Task: estimate the transition-state theory on rev-vdW-DF2//r2SCAN+rVV10 (no better than guessing on published processes) result for the initial uptake of MoCl5 with no inhibitor on clean molybdenum (110) versus OH-terminated amorphous TiO2 (4.1 OH/nm²) (under 10 Pa of precursor) (remark: this method missed its lab check on sticking probabilities; first steps on ideal surfaces, not a film's selectivity; one patch of a glass that a learned potential made; the limits are for a further step that takes 1 s or no time; this approach missed its lab check on selectivity; uptake on Mo(110) may be too high).
Answer: lower limit of log10 of the uptake rate on Mo(110) over that on TiO2 (400 °C) 0.0, lower limit of log10 of the uptake rate on Mo(110) over that on TiO2 (550 °C) 0.1, upper limit of log10 of the uptake rate on Mo(110) over that on TiO2 (400 °C) 1.2 and upper limit of log10 of the uptake rate on Mo(110) over that on TiO2 (550 °C) 1.9